{"compound": "MgHg4STe4", "space_group": "#119", "method": "vdW-DF-C09", "energy of formation [eV/atom]": -0.3}
{"compound": "Li3Ge", "space_group": "#225", "method": "r2SCAN+rVV10", "density of states within about 0.2 eV of the Fermi level [states/eV per atom]": 0.323, "mean Fermi velocity [10⁵ m/s]": 7.783}
{"compound": "IrPd3", "space_group": "#221", "method": "HSE12s", "remark": "doubtful", "density of states within about 0.2 eV of the Fermi level [states/eV per atom]": 0.734, "mean Fermi velocity [10⁵ m/s]": 5.544}
{"compound": "InBi", "space_group": "#187", "system": "+2% [0001] uniaxial strain, lateral dimensions fixed", "method": "DFT-LDA", "mean Fermi velocity [10⁵ m/s]": 9.170}
{"compound": "SO3", "space_group": "#40", "method": "rev-vdW-DF2", "remark": "doubtful", "hole mass (harmonic mean over directions) [m_e]": 2.971}
{"compound": "RbIF", "space_group": "I4/mmm", "system": "on the lattice of CsIF", "method": "r²SCAN", "mean distance to the nearest neighbour [Å]": 2.709, "mean distance from the Rb site to its 5 nearest neighbours [Å]": 3.049}
{"compound": "CrHfF6", "space_group": "#139", "system": "alternating spin-up and spin-down (101) planes", "method": "PBEsol+U", "largest spin moment on one atom [μB]": 3.727}
{"compound": "C2H6N10O2", "space_group": "#2", "system": "1.5 GPa", "method": "evGW0@r2SCAN", "computed smallest direct gap [eV]": 6.033}
{"compound": "ZrNiAl-type GdPdAl", "method": "r²SCAN", "computed band gap [eV]": 0.0}
{"compound": "C3H20N4O10", "space_group": "#42", "system": "1 GPa", "method": "r2SCAN+D3(BJ)", "longest distance from O to its first shell of neighbours [Å]": 1.287, "change in volume [%]": -3.153}
{"compound": "CsRbIrCl4Br2", "space_group": "#119", "method": "GGA-PBEsol", "transverse speed of sound in a polycrystal [km/s]": 1.178, "elastic Debye temperature [K]": 127.3}
{"compound": "PdIn5", "space_group": "#123", "system": "ε_[110] = +1.5%, uniaxial", "method": "r2SCAN+rVV10", "density of states within about 0.2 eV of the Fermi level [states/eV per atom]": 0.350, "energy relative to the unstrained cell [meV/atom]": 0.860, "uniaxial stress, positive in tension [GPa]": 0.697}
{"compound": "Ti10Mn8FeCo", "space_group": "#139", "method": "GGA-PBEsol", "density [g/cm³]": 6.787, "mean distance to the nearest neighbour [Å]": 2.535, "lattice constant a [Å]": 4.150, "lattice constant c [Å]": 29.35, "mean distance from the Co site to its 8 nearest neighbours [Å]": 2.552}
{"compound": "MgZnLa2Al2", "space_group": "#71", "method": "PET-MAD-S 1.6 (machine-learned potential)", "bulk modulus [GPa]": 51}
{"compound": "BaSiCl6", "space_group": "Fm-3m", "method": "HSE06+BSE", "binding energy of the lowest direct exciton [eV]": 1.922, "energy of the lowest bright exciton [eV]": 3.323}
{"compound": "GeSi2C2", "space_group": "R3m", "system": "on the lattice of SnSi2C2", "method": "r2SCAN+rVV10", "mean distance to the nearest neighbour [Å]": 1.927, "mean distance from the Ge site to its first shell of neighbours [Å]": 1.986}